O vacancy near the GeO2/Ge(001) interface (model 2), 1.5 Å into the Ge from interface 1, total charge 0, reaction: Ge-Ge + H2O → Ge-OH + H-Ge
functional: RPBE
remark: one path at one site in one model; not checked against measurements
energy of the initial state with respect to the neutral site plus free H2O: 0.16 eV
E_TS − E(site⁰) − E(H2O, gas): 2.35 eV

interstitial H near the HfO2/GaAs(001) interface, the GaAs being Ga-terminated, 5.4 Å into the GaAs from interface 2, the lower cation-terminated (001) face of GaAs against HfO2, bonded to 1 As + 1 Ga at charge +1, bonded to 1 Ga at charge -1
functional: TASK
remark: one site in one model; a metastable level in HSE06; its depth differs with its charge; the same calculation in HSE06 missed its lab check
thermodynamic charge-state transition energy (0/-1) from the valence band top of GaAs: 0.38 eV

Gd-doped polar orthorhombic HfO2 (Pca2₁) with Gd on 12.5% of cation sites and charge-compensating vacancies on 3.12% of O sites, uniform cation-plane-crossing switching path through Pbcm (oxygen crosses), (111) film, ε_biax = -2%, one quasirandom Hf28Gd4O62 cell
functional: r2SCAN+rVV10
remark: this method missed its lab check; real films switch at far lower fields
intrinsic coercive field from max. dE/dP along the path, forward switching: 22.1 MV/cm
homogeneous-switching coercive field from the path's steepest slope, backward: 29.0 MV/cm

zinc-blende GaAs, v_Ga–Sn_Ga complex, total magnetic moment 2 μB for q = 0 and 1 μB for q = -1
functional: HSE06
mass-weighted structural difference ΔQ = (Σ m_i ΔR_i²)^½ between charge states 0 and -1: 3.26 amu^½ Å
largest atomic displacement between the 0 and -1 charge states: 0.17 Å

4H-SiC, Si_C–Al_Si complex, 4H polytype, charge 0, spin 1/2, on the quasi-cubic site of C and the quasi-cubic site of Si, about C3v symmetry, nucleus: C with 4 Si at 1.92 to 1.93 Å, 4.9 Å from the atom with the most spin
functional: PBEsol on HSE06 geometries
A_iso(¹³C): 14.7 MHz
dipolar ¹³C hyperfine coupling constant T (A∥ = a_iso + 2T): 0.16 MHz
net unpaired spin inside the atomic Voronoi polyhedron: 0.002 electrons

aqueous half-reaction [VO3F]²⁻ + H2O + H⁺ + e⁻ ⇌ [VOF(OH)3]²⁻
functional: ωB97M-V/SMD//B3LYP-D4 with no outer waters
remark: this method missed its lab check; the method's mean absolute error on like measurements is 0.49 V
standard-state reduction potential referenced to SHE: 0.52 V

amorphous In-Ga-Zn oxide (In:Ga:Zn = 1:4:1), Ga atom (neighbours O at 1.87, 1.89 and 1.91 Å; nearest metal Zn at 3.00 Å; 3.12 Å from the defect) with the most spin in its sphere at an O vacancy holding one H (charge 0; as H on metal; the missing O was bonded to 3 Ga; nearest metals Ga at 1.8 Å, Ga at 2.1 Å, Ga at 2.3 Å, Zn at 2.8 Å and Ga at 3.1 Å)
functional: LAK on r2SCAN geometries
remark: not checked against measurements; a learned potential made the glass; the isotropic part lacks core polarization; this form is never the stable one in HSE06
Ga-69 isotropic HFCC: 4472 MHz
smallest-magnitude principal value of the ⁶⁹Ga hyperfine tensor: 4387 MHz
intermediate-magnitude principal value of the ⁶⁹Ga hyperfine tensor: 4389 MHz
principal ⁶⁹Ga hyperfine coupling constant of largest magnitude: 4641 MHz

reaction MoH2Cp2* + O* → MoH2(cyclo[CCHCHCHCH])(Cp)* + OH* on Mo(110)
functional: harmonic transition-state theory on rev-vdW-DF2
remark: this method missed its lab check on barriers; an adsorbate's ring lies on the surface, and has nearly left its metal
log10 of the forward rate coefficient in s⁻¹ per surface site at 200 °C, for unit coverages of the reactants: -2.9
log10 of the forward rate coefficient in s⁻¹ per surface site at 300 °C, for unit coverages of the reactants: -0.1
log10 of the forward rate coefficient in s⁻¹ per surface site at 400 °C, for unit coverages of the reactants: 1.9
base-10 logarithm of the per-site reverse rate constant in s⁻¹ at 300 °C and unit coverages: 3.5

epi-Si0.5Ge0.5 on (001) Si with no strain relaxation, Si atom (bonded to 3 Si at 2.35 to 2.63 Å and 1 Ge at 2.40 Å; 2.1 Å from the defect's centre; 2.1 Å into the Si0.5Ge0.5 from the interface) at a Ge vacancy (charge -2; 3.5 Å into the Si0.5Ge0.5 from the interface) in a stack
functional: HSE06 ΔSCF
remark: atoms' shifts narrowly missed their lab check; one small model of the interface; the frozen core made Si's shifts 12% too large in test molecules
E_B(Si 2p, with defect) − E_B(Si 2p, same atom without defect): -0.74 eV

amorphous InGaO_x (In/Ga = 1/2), H atom (neighbours Ga at 1.55 Å (which has 3 O); nearest O at 2.48 and 2.69 Å) at an O vacancy holding two H (charge 0; as two H on metals; the missing O was bonded to 3 Ga; nearest metals Ga at 1.9 Å, Ga at 2.3 Å, Ga at 2.7 Å, Ga at 3.0 Å and Ga at 3.3 Å)
functional: r²SCAN
remark: such values missed their lab check, which had only other elements; a learned potential made the glass; includes a lasting rearrangement of the glass
NQCC C_Q for ²H: 0.079 MHz
electric field gradient asymmetry parameter: 0.05

CC(O)CCO adsorbed on Ir(100)
functional: rev-vdW-DF2
q_Bader(ads): -0.71 e
ΔΦ (after minus before adsorption) at one adsorbate per 1.19 nm²: 0.65 eV
maximum harmonic vibrational wavenumber of the adsorbate: 1700 1/cm

cubic GaP [F-43m], primary knock-on gallium atom, 144-atom simulation box at 0 K, one trajectory at recoil energy 18.8 eV, 4 bonded P neighbours, knock-on along [-1 -0.72 0.65] at 11° to the direction towards one of them, P atom 2.3 Å forward along the recoil axis and 0.5 Å off it
functional: r2SCAN molecular dynamics
residual Ga vacancy count: 0.00
residual P vacancy count: 1
number of displaced atoms remaining (interstitial, off-site or antisite): 2
number of replacement atoms (excluding antisites): 0.00
final PKA distance d_final from its starting site: 0.6 Å

c-Si, C_i–Bi_Si complex, total magnetic moment 1 μB for q = 0 and 0 μB for q = -1
functional: DD-r2SCAN
remark: such values missed their lab check
emission FWHM at 0 K for electron capture in charge state 0: 0.12 eV
spectral width of the emission at T = 0 K (h⁺ capture, initial q = -1): 0.12 eV

NH2 adsorbed at the bare (100) facet of TaC, intact molecule, surface coverage 0.78 nm^-2
functional: r2SCAN+rVV10
shortest interfacial N-Ta bond, adsorbate N to substrate Ta: 2.00 Å
largest adsorption-induced change in N-H bond length: -0.017 Å

H_O (one H on an O site) in amorphous Ga-Sn-Zn oxide with Ga:Sn:Zn = 1:2:4, Fermi level at the conduction-band minimum, relative to ½O2 and ½H2
functional: r²SCAN
remark: a learned potential made the glass; not checked against measurements
root-mean-square deviation of the formation energy from its site average, charge +1: 0.36 eV

diamond-cubic Ge, N_Ge–Al_Ge complex, experimental lattice parameters, charge state -2, Cs symmetry
functional: RPBE
remark: the cell may be too small
defect bond length d_N-Al from a single-k-point calculation in the 64-site supercell: 1.904 Å

alpha-Al2O3 [R-3c], Si on Al's site next to interstitial O, charge 0, spin 1/2, about C1 symmetry
functional: DD-PBE0 on HSE06 geometries
remark: this charge is never the stable one
sum of Al atomic spin populations: -0.02 electrons
sum of O atomic spin populations: 1.02 electrons
sum of Si atomic spin populations: 0.00 electrons

the reaction CH3CH2CH3* → CH3CH2CH2* + H* on Pt(111)
functional: rev-vdW-DF2
remark: not checked against measurements
ΔE_rxn (species adsorbed separately): -0.12 eV

glassy GeO2, reaction Ge-O + CH3OH → Ge-OCH3 + H-O of one molecule with one Ge-O bond, one bond selected for low E_TS, r = 1.77 Å, CN(attacked Ge) = 4 O, CN(leaving O) = 2 Ge, θ(Ge–O–Ge) = 124°
functional: transition-state theory on r2SCAN+rVV10
remark: not checked against measurements; a learned potential made the glass; other bonds change too; includes the molecule's move from another atom, where it may react more easily; no tunnelling or back reaction
lg A at 25 °C (prefactor A in s⁻¹, incl. ZPVE contribution): 14.8
log₁₀ k (k in s⁻¹, from the reactant complex, 400 °C): 7.8
lg A at 400 °C (prefactor A in s⁻¹, incl. ZPVE contribution): 13.8
log₁₀ k (k in s⁻¹, from the reactant complex, 900 °C): 10.0
lg A at 900 °C (prefactor A in s⁻¹, incl. ZPVE contribution): 13.5

Pt(CH2CHCH2)2* → Pt(CH2CHCH2)(CH2CHCH)* + H* step on PtSi(011) with Si termination, axes b < a < c, and 17.7 Pt per nm² preadsorbed, cell cross-section 1.58 nm^2
functional: harmonic transition-state theory on r2SCAN+rVV10//rev-vdW-DF2
remark: the same calculation in rev-vdW-DF2 missed its lab check on clean surfaces' barriers; DFT didn't follow the whole path; may be too fast, as any rise to the separated fragments isn't counted
log10 of the reactive sticking coefficient at 300 °C: 0.0

cubic ZnSe, Sc_Zn
functional: HSE06 + a hydrogenic model with r2SCAN's band mass
remark: less sure for a partly filled d or f shell; the host's gap may be too narrow; this method missed its lab check
(+/0) CTL above the VBM: 2.40 eV
(+/0) CTL below the CBM: 0.02 eV

cubic Y2O3, v_Y, 6-fold O-coordinated Y site, mean distance 2.28 Å, total magnetic moment 3 μB for q = +2 and 2 μB for q = +1
functional: HISS
remark: the spin is unsure; such values missed their lab check
Franck–Condon relaxation energy in charge state +2 after a vertical transition from charge state +1: 1.41 eV
Huang-Rhys parameter for charge state +2, from the relaxed geometry of charge state +1: 36
effective vibrational energy ħΩ of the charge +2 state along the +2/+1 configuration coordinate: 34 meV
Franck–Condon relaxation energy in charge state +1 after a vertical transition from charge state +2: 1.44 eV
Huang-Rhys parameter for charge state +1, from the relaxed geometry of charge state +2: 35
effective vibrational energy ħΩ of the charge +1 state along the +2/+1 configuration coordinate: 37 meV

h-BN [P63/mmc], Al on B's site next to a vacancy of N, at the measured lattice, charge 0, spin 1/2, about C2 symmetry, nucleus: N with 2 B at 1.41 to 1.43 Å and 1 Al at 1.79 Å, 2.9 Å from the atom with the most spin, mean of 2 alike
functional: HSE06
¹⁴N HFC principal value A_ii (lowest in magnitude): 2.12 MHz
intermediate-magnitude principal value of the ¹⁴N hyperfine tensor: 2.25 MHz
¹⁴N HFC tensor principal value of greatest magnitude: 4.03 MHz
core-polarization contribution to the ¹⁴N isotropic hyperfine coupling constant: -0.41 MHz

SiH3SiH2 adsorption on the Ru/Si-terminated CsCl-type RuSi(110) surface bearing 12.3 O per nm², cell cross-section 0.97 nm^2
functional: RPBE//rev-vdW-DF2
remark: the same calculation in rev-vdW-DF2 missed its lab check on clean surfaces; the surface itself rearranges; the layer rearranges into a lower form than its reference; the search may have missed a lower arrangement of the layer; may include a further rebuilding of the surface
energy of formation from SiH4(g) and H2(g): 0.84 eV

initially bare Au(111), after adsorbing 4.6 Cl per nm², removal of one surface atom as AuCl(g), 0.87 nm² cell
functional: r2SCAN+rVV10
remark: not checked against measurements; an upper bound
ΔE_removal at the most favorable site found, with any ligands drawn from the surface: 3.68 eV

gas-phase ligand exchange MoO2(acac)2 + Al(CH3)2Cl → MoO2(acac)Cl + Al(acac)(CH3)2, acac: acetylacetonate
functional: transition-state theory with Eckart tunneling on PW6B95-D3(BJ)//ωB97X-D3(BJ)
remark: not checked against measurements; overstated, as the saddle lies below the reactants
log10 of the bimolecular rate constant in cm³/(molecule·s) at 100 °C (high-pressure limit): -9.6
log10 of the bimolecular rate constant in cm³/(molecule·s) at 200 °C (high-pressure limit): -9.6
log10 of the bimolecular rate constant in cm³/(molecule·s) at 300 °C (high-pressure limit): -9.9
log10 of the bimolecular rate constant in cm³/(molecule·s) at 400 °C (high-pressure limit): -10.7

VSi2 [P6222], free-standing 1.13 nm thick (10-10) film, 17 atomic layers, both faces Si-terminated and cut 0.64 Å above the next Si layer
functional: r²SCAN
remark: this method missed its lab check on elements' work functions; magnetic here, unlike the bulk, perhaps spuriously
Φ: 4.42 eV

pristine TiN(100), Si atom (bonded to 3 H and N, and to N of the surface) of intact adsorbed SiH3(NMe2), surface concentration Γ = 0.86 nm⁻²
functional: r2SCAN on r2SCAN+rVV10 geometries
ground-state partial charge on Si from Bader analysis: 2.83 e
atoms-in-molecules (AIM) charge on Si with the core vacancy present and its charge counted: 2.08 e
adsorbate Bader electron gain in the core-hole state (overstates charge transfer): 0.75

SiHCl3/C6H6-covered tetragonal MoSi2(112) (Si-terminated, 1.8 C6H6/nm²), cell cross-section 1.65 nm^2
functional: rev-vdW-DF2
remark: this method missed its lab check on clean surfaces
E_ad (negative = bound): -0.61 eV

free-standing (100) slab of tetragonal (P42/nmc) Hf0.5Zr0.5O2 with 8 cation layers, 1 peroxo-type O adatom(s) per 37 Å² surface cell on each side, layer-by-layer Hf/Zr ordering, indices of the 3.6 × 3.6 × 5.2 Å bulk cell
functional: r2SCAN+rVV10
remark: not checked against measurements; it may have no barrier to the lower form; only metastable
ECoN in cation layer 1 (numbered from the side with the higher vacuum level): 5.7
ECoN in cation layer 2 (numbered from the side with the higher vacuum level): 7.2
ECoN in cation layer 3 (numbered from the side with the higher vacuum level): 7.1
ECoN in cation layer 4 (numbered from the side with the higher vacuum level): 6.8
ECoN in cation layer 5 (numbered from the side with the higher vacuum level): 6.7
ECoN in cation layer 6 (numbered from the side with the higher vacuum level): 7.0

Si0.5Ge0.5(100)-(2×1) surface, each dimer atom capped by one Cl, etch step (*Ge)(*Si)SiCl2 + Cl(g) → (*Ge)SiCl3 + *Si• (Cl• breaking the Si-Si back bond; once the site has reacted with 1 Cl2), 1.22 nm^2 surface supercell
functional: r2SCAN+rVV10
remark: this method missed its lab check on barriers; includes the strain of a crowded layer; no saddle was found; one random arrangement of the alloy; semilocal DFT tends to lower or remove radicals' barriers; the barrier from the intact adsorbed state is unknown; the path was followed in a higher electronic state
activation energy referenced to the starting configuration of the path: 0.00 eV

isolated Sc atom on substrate-free single-layer h-BN with a 21.8° misorientation tilt boundary of pentagons and heptagons having homonuclear N-N bonds
functional: HSE06+rVV10 on r2SCAN+rVV10 geometries
remark: not checked against measurements; the highest hop lies on one face, not in the crossing
barrier to cross the sheet from its most stable binding site: 3.25 eV